LDA run on (100)-oriented Cu2RuTa surface [I4/mmm], 9.1 Å film (remark: doubtful: it includes the strain energy of another functional's geometry) finished: surface energy γ = 2.9 J/m2
r²SCAN run on (010)-oriented AsIn5N2Sb2 surface [Cm], 4.0 Å film finished: surface energy γ = 0.4 J/m2
HSE run on (001)-oriented GeNiTa surface [Pnma], 10.7 Å film (remark: doubtful: it includes the strain energy of another functional's geometry) finished: surface energy γ = 2.8 J/m2
GGA-PBEsol run on (101)-oriented Ga3Ir2Pd surface [P4/mmm], 14.0 Å film finished: surface energy γ = 1.9 J/m2
EAM (force field) run on (0001)-oriented Cu9NiPt2 surface [P-3m1], 12.5 Å film finished: surface energy γ = 2.1 J/m2
r²SCAN run on (100)-oriented PbS5Sr4 surface [I4/mmm], 6.3 Å film finished: surface energy γ = 0.9 J/m2
r²SCAN run on (001)-oriented Ag2La4O surface [I4/mmm], 15.1 Å film finished: surface energy γ = 0.7 J/m2
HSE run on CdHgS2 [I-42d], (110) surface, 6.2 Å film finished: surface energy γ = 0.3 J/m2
PET-OMAD-S (machine-learned potential) run on Mg3Sc3CuGe2 [P-62m], (10-10) surface, 18.1 Å film finished: surface energy γ = 1.3 J/m2
HSE run on NbPd2Al3 [P4/mmm], (101) surface, 14.1 Å film (remark: doubtful: it includes the strain energy of another functional's geometry) finished: surface energy γ = 1.9 J/m2
SCAN+rVV10 run on (11-20)-oriented Ge2HgS2 surface [R-3m], 3.6 Å film (remark: doubtful: it includes the strain energy of another functional's geometry) finished: surface energy γ = 0.4 J/m2
HSE run on (11-20)-oriented SrZn3 surface [R-3m], 8.6 Å film (remark: doubtful: it includes the strain energy of another functional's geometry) finished: surface energy γ = 0.8 J/m2
HSE run on (101)-oriented AgZr5 surface [P4/mmm], 6.1 Å film (remark: doubtful: it includes the strain energy of another functional's geometry) finished: surface energy γ = 1.8 J/m2
LDA run on (11-20)-oriented Cd3SeTe4Zn2 surface [R3m], 6.6 Å film (remark: doubtful: it includes the strain energy of another functional's geometry) finished: surface energy γ = 0.4 J/m2
HSE run on (010)-oriented Co5MoTi6 surface [Cmmm], 18.8 Å film (remark: doubtful: it includes the strain energy of another functional's geometry) finished: surface energy γ = 2.0 J/m2
GGA-PBEsol run on (11-20)-oriented BiKSSe surface [R3m], 10.4 Å film finished: surface energy γ = 0.5 J/m2